Crystal	Symmetry	Method	Result
GeSi4	P41212	r²SCAN+rVV10	bulk modulus B$_{0}$ 90 GPa
Ta16SiSe8	P4mm	r²SCAN+D4	atomic volume 21 Å³/atom